Calculated properties

Formula	Symmetry	Method	Bulk modulus under hydrostatic pressure [GPa]
zinc-blende CdSe	F-43m	r2SCAN+rVV10, under hydrostatic pressure	54